DFT results

When PtPbCSn (P3m1, no. 156) is calculated with LDA, the electronic density of states near the Fermi level (within about 0.2 eV) is 0.498 states/eV per atom.

When yuanjiangite (AuSn) is calculated with LDA, the electronic density of states near the Fermi level (within about 0.2 eV) is 0.312 states/eV per atom and the Fermi velocity averaged over the Fermi surface is 11.45 10⁵ m/s.

When Ti3Fe3Sn2 (P-6m2, no. 187) (cell parameters taken from Mn3Fe3Sn2) is calculated with revTPSS, the electronic density of states near the Fermi level (within about 0.2 eV) is 1.055 states/eV per atom, the spin polarisation in the vicinity of the Fermi level is -3.64 % and the maximum atom-resolved spin moment is 1.593 μ_B.

We ran WC on beta-NiAl and found that its electronic density of states near the Fermi level (within about 0.2 eV) is 0.425 states/eV per atom and its Fermi velocity averaged over the Fermi surface is 7.244 10⁵ m/s.

When alpha-Ti (P63/mmc) (+1.6% biaxial strain in the (0001) plane) is calculated with PBE, the electronic density of states near the Fermi level (within about 0.2 eV) is 1.094 states/eV per atom, the E(ε) − E(0) is 3.513 meV atom⁻¹ and the mean biaxial stress (tension positive) is 3.080 GPa.

When WC (P63mc) is calculated with RPBE, the electronic density of states near the Fermi level (within about 0.2 eV) is 0.256 states/eV per atom and the Fermi velocity averaged over the Fermi surface is 3.324 10⁵ m/s.

When A15 Mo3Os is calculated with TPSS, the electronic density of states near the Fermi level (within about 0.2 eV) is 1.047 states/eV per atom.

When WC-type NbN (P-6m2, no. 187) is calculated with revTPSS, the electronic density of states near the Fermi level (within about 0.2 eV) is 0.102 states/eV per atom.

We ran LDA (VWN) on Sr2TiRuO6 (P4/mmm, no. 123) and found that its electronic density of states near the Fermi level (within about 0.2 eV) is 0.376 states/eV per atom.

We ran PBEsol on alpha-WB (I41/amd) (-3% uniaxial strain along [110]) (remark: doubtful: the average over energy may be far from the value at the Fermi level itself, and can even change the other way) and found that its electronic density of states near the Fermi level (within about 0.2 eV) is 0.298 states/eV per atom.

We ran PBE on Sc2AlAs3 (P-6m2) and found that its electronic density of states near the Fermi level (within about 0.2 eV) is 0.192 states/eV per atom.

When CoCuSi4 (R-3m, no. 166) (under 8 GPa pressure) is calculated with PBE, the electronic density of states near the Fermi level (within about 0.2 eV) is 0.260 states/eV per atom.

When LaIrGe (I41md) (+1.6% uniaxial strain along [001]) is calculated with revTPSS, the electronic density of states near the Fermi level (within about 0.2 eV) is 0.618 states/eV per atom, the E(ε) − E(0) is 1.462 meV atom⁻¹ and the uniaxial stress σ (positive in tension) is 1.344 GPa.

We ran PBE on LiPtInGa (F-43m, no. 216) (cell parameters taken from LiPtAgGa) and found that its electronic density of states near the Fermi level (within about 0.2 eV) is 0.231 states/eV per atom and its Fermi velocity averaged over the Fermi surface is 10.79 10⁵ m/s.

When NiCu (Pm-3m, no. 221) is calculated with revPBE (remark: doubtful), the electronic density of states near the Fermi level (within about 0.2 eV) is 1.295 states/eV per atom and the spin polarisation in the vicinity of the Fermi level is -59.69 %.

When Ge2SbGaTe5 (P3m1, no. 156) is calculated with PBEsol, the electronic density of states near the Fermi level (within about 0.2 eV) is 0.290 states/eV per atom.

We ran vdW-DF-C09 on Nb3Mo3PtAl (Pmm2, no. 25) and found that its electronic density of states near the Fermi level (within about 0.2 eV) is 1.155 states/eV per atom.

We ran WC on Hf3TiCN3 (P4mm, no. 99) ((110)-plane biaxial strain: +2%) and found that its electronic density of states near the Fermi level (within about 0.2 eV) is 0.317 states/eV per atom.

When Cu5NiSn2 (Amm2, no. 38) ((010)-plane biaxial strain: -3%) is calculated with MS2, the electronic density of states near the Fermi level (within about 0.2 eV) is 0.383 states/eV per atom.

When Cd4SnSeTe4 (R3m, no. 160) is calculated with PBEsol (remark: doubtful), the electronic density of states near the Fermi level (within about 0.2 eV) is 0.218 states/eV per atom.

When CaIrO3 (Cmcm, no. 63) (ε_biax = +1.6% in the (001) plane, all other strains zero) is calculated with PBE, the electronic density of states near the Fermi level (within about 0.2 eV) is 0.684 states/eV per atom and the maximum atom-resolved spin moment is 0.000 μ_B.

When Cu3Au-type ScPt3 (cell parameters taken from TiPt3) is calculated with PBE, the electronic density of states near the Fermi level (within about 0.2 eV) is 0.668 states/eV per atom and the Fermi velocity averaged over the Fermi surface is 3.945 10⁵ m/s.

When NiCu2Al (P2/m, no. 10) ((010)-plane biaxial strain: +3.6%) is calculated with optB88-vdW, the electronic density of states near the Fermi level (within about 0.2 eV) is 0.429 states/eV per atom, the Fermi velocity averaged over the Fermi surface is 5.552 10⁵ m/s, the E(ε) − E(0) is 19.40 meV atom⁻¹ and the mean biaxial stress (tension positive) is 6.977 GPa.

We ran WC on antiperovskite Sc3InC (remark: doubtful) and found that its electronic density of states near the Fermi level (within about 0.2 eV) is 0.153 states/eV per atom.

When HgAlO2 (R-3m) (at 2 GPa) is calculated with rVV10, the electronic density of states near the Fermi level (within about 0.2 eV) is 0.360 states/eV per atom and the Fermi velocity averaged over the Fermi surface is 3.682 10⁵ m/s.

We ran r²SCAN on TaMoN (R3m) and found that its electronic density of states near the Fermi level (within about 0.2 eV) is 0.592 states/eV per atom and its Fermi velocity averaged over the Fermi surface is 3.895 10⁵ m/s.

When TaAl (Pm-3m, no. 221) is calculated with PBE, the electronic density of states near the Fermi level (within about 0.2 eV) is 0.986 states/eV per atom, the Fermi velocity averaged over the Fermi surface is 4.268 10⁵ m/s and the total energy with respect to the CuPt structure type is 157.0 meV atom⁻¹.

We ran MS2 on NbMoCo4 (F-43m, no. 216) and found that its electronic density of states near the Fermi level (within about 0.2 eV) is 1.583 states/eV per atom.

We ran LDA on HfTi2N3 (I4/mmm, no. 139) and found that its electronic density of states near the Fermi level (within about 0.2 eV) is 0.382 states/eV per atom.

We ran PBEsol on AuAg3In2 (P-6m2, no. 187) (ε_biax = +3.6% in the (0001) plane, all other strains zero) and found that its electronic density of states near the Fermi level (within about 0.2 eV) is 0.237 states/eV per atom, its E(ε) − E(0) is 32.87 meV atom⁻¹ and its mean biaxial stress (tension positive) is 7.298 GPa.

We ran WC on MnHfSi (P63/mmc) (remark: doubtful) and found that its electronic density of states near the Fermi level (within about 0.2 eV) is 1.056 states/eV per atom.

We ran revPBE on CoNiSi2 (P21) (-3% uniaxial strain along [100], other dimensions held) and found that its electronic density of states near the Fermi level (within about 0.2 eV) is 0.387 states/eV per atom.